First-principles data

Crystal; Space group; System; Functional; Remark; Defect concentration for a 10% reduction in lattice thermal conductivity at 300 K [cm^-3]; Defect concentration for a 50% reduction in lattice thermal conductivity at 300 K [cm^-3]
4H-silicon carbide; -; Zn_{C} defect, 4H, hexagonal carbon site, -1 charge state with 1 unpaired electron, electron-phonon scattering neglected, isotropic average; r²SCAN + T-matrix and Boltzmann transport; "this method missed its lab check on dopants that give free carriers; the defect's scattering is probably a little low; leaves out scattering by the defect's spin or reorientation; rough, as its electronic state depends on the k-points"; 9.3e+17; 2.2e+19
silicon (Si); -; N_{i} defect, charge state +1, free-carrier scattering neglected; PBEsol (partly with r²SCAN force constants) + T-matrix and Boltzmann transport; "the same calculation in r2SCAN missed its lab check on dopants that give free carriers; from a small supercell, whose images affect the defect strongly; rough, as an atom is too loosely held to be harmonic"; 3.1e+18; 6.5e+19
c-boron nitride; -; Cr_{B} defect, defect charge +1, spin moment 2 μB, phonon-electron scattering not included; r²SCAN + T-matrix and Boltzmann transport; "this method missed its lab check on dopants that give free carriers; the defect's scattering is probably a little low; leaves out scattering by the defect's spin or reorientation"; 3.6e+18; 7.1e+19
gallium(III) nitride (GaN); -; Si_{Ga} defect, q = +1, without phonon-carrier scattering, orientational average; PBEsol (partly with r²SCAN force constants) + T-matrix and Boltzmann transport; "the same calculation in r2SCAN missed its lab check on dopants that give free carriers; the defect's scattering is probably a little low"; 1.5e+19; 3.4e+20
monoclinic gallium(III) oxide; -; P_{O} defect, threefold-coordinated O site with two tetrahedral Ga neighbors, -1 charge state, P displaced off-site, free-carrier scattering neglected, directionally averaged; HSE06 (partly with r²SCAN force constants) + T-matrix and Boltzmann transport; "the same calculation in r2SCAN missed its lab check on dopants that give free carriers; the defect's scattering is probably a little low"; 3.6e+19; 6e+20
cassiterite (stannic oxide); -; Mg_{Sn} defect, q = -2, without phonon-carrier scattering, orientational average; r²SCAN + T-matrix and Boltzmann transport; "this method missed its lab check on dopants that give free carriers; the defect's scattering is probably a little low"; 3.9e+19; 5.8e+20
c-boron phosphide; -; Al_{i} defect, charge state +3, free-carrier scattering neglected; r²SCAN + T-matrix and Boltzmann transport; this method missed its lab check on dopants that give free carriers; 6.9e+18; 1.1e+20
zinc-blende GeSi; -; Ta_{Si} defect, ordered model, q = +1, Ta relaxed off-site, interstitial–vacancy-like geometry, without phonon–carrier scattering; PBEsol (partly with r²SCAN force constants) + T-matrix and Boltzmann transport; "the same calculation in r2SCAN missed its lab check on dopants that give free carriers; from a small supercell, whose images affect the defect strongly; the real, disordered material conducts heat much less well; the force constants are rough"; 8.9e+17; 1.4e+19
germanium (Ge); -; As_{i} defect, charge state -1, free-carrier scattering neglected; PBEsol (partly with r²SCAN force constants) + T-matrix and Boltzmann transport; "the same calculation in r2SCAN missed its lab check on dopants that give free carriers; from a small supercell, whose images affect the defect strongly; the host's gap nearly or wholly closes in this functional"; 4.7e+18; 8.8e+19
zinc-blende AlAs; F-43m; Zn on Al's site, charge -1, no free-carrier scattering; HSE06 (partly with r²SCAN force constants) + T-matrix and Boltzmann transport; "the same calculation in r2SCAN missed its lab check on dopants that give free carriers; the defect's scattering is probably a little low"; 6e+18; 9.4e+19
bixbyite In2O3; Ia-3; interstitial Fe, charge +2, 4 unpaired electrons, no free-carrier scattering; r²SCAN + T-matrix and Boltzmann transport; "this method missed its lab check on dopants that give free carriers; the defect's scattering is probably a little low; leaves out scattering by the defect's spin or reorientation; may not be converged in the phonon mesh; rough, as an atom is too loosely held to be harmonic"; 9.3e+18; 1.8e+20
zinc(II) oxide (ZnO); -; Li_{Zn} defect, q = -1, without phonon-carrier scattering, orientational average; r²SCAN + T-matrix and Boltzmann transport; "this method missed its lab check on dopants that give free carriers; the defect's scattering is probably a little low"; 4.6e+19; 6e+20